## BaMgAsF (P4/nmm), Nd on Ba's site, in the growth that favours it most
r²SCAN with HSE06 band edges results
remark: further charges may be stable
E_form (E_F at midgap): 0.25 eV

## Li4Ca2MgSi2N6 (C2/m), N vacancy, site 8j at 0.18 0.14 0.25, in the growth that favours it most
r²SCAN with HSE06 band edges results
remark: further charges may be stable
E_form (E_F at midgap): 1.49 eV